Computed values

At the r²SCAN+rVV10 level, a Mo atom (in Cl2MoO; bonded to O and 2 Cl, and to 2 Rh of the surface) of reacted MoOCl4 (split into Cl2MoO (on Rh) and 2 × Cl (on Rh)) on bare Rh(111) (coverage 1.01 per nm²) (remark: other products may be lower) shows a bond length Mo-O of 1.74 Å, a shortest bond length Mo-Cl of 2.27 Å, a longest bond length Mo-Cl of 2.35 Å, a shortest bond length Mo-Rh (to the surface) of 2.31 Å, a longest bond length Mo-Rh (to the surface) of 2.65 Å and a height above the adsorbate-free surface's top heavy atom of 2.1 Å.